Computed values

With r2SCAN meta-GGA, we obtain for a W-on-Sc substitution (site 2 of 2) in Sc6As5Te [C2/m] (1 in 18) a ΔE_sub of 4.97 eV.